Calculated properties

elemental silicon-I, defect pair of S at a substitutional site and Te at a substitutional site, charge +1, spin 1/2, about Cs symmetry, nucleus: Si with 4 Si at 2.35 to 2.37 Å, 3.75 Å from the atom with the most spin, mean of 2 alike by r2SCAN on HSE06 geometries (remark: probably depends on the cell's size; sensitive to the k-mesh; the isotropic part lacks core polarization) → isotropic ²⁹Si hyperfine coupling a -17.3 MHz, axial ²⁹Si hyperfine coupling b (A∥ = a + 2b) -0.88 MHz
3C-carborundum, Sc atom occupying a Si lattice site, 3C polytype, charge 0, spin 1/2, about C3v symmetry, nucleus: Si with 4 C at 1.87 to 1.88 Å, 1.87 Å from the atom with the most spin, mean of 3 alike by DD-PBE0 on HSE06 geometries (remark: the isotropic part lacks core polarization) → isotropic ²⁹Si hyperfine coupling a 23.4 MHz, axial ²⁹Si hyperfine coupling b (A∥ = a + 2b) 0.82 MHz
beta-trisilicon tetranitride, Rh atom occupying a Si lattice site, charge -1, spin 1, about C1 symmetry, nucleus: Si with 4 N at 1.66 to 1.76 Å, 2.91 Å from the atom with the most spin by PBEsol on HSE06 geometries (remark: the isotropic part lacks core polarization) → isotropic ²⁹Si hyperfine coupling a -5.66 MHz, axial ²⁹Si hyperfine coupling b (A∥ = a + 2b) 0.58 MHz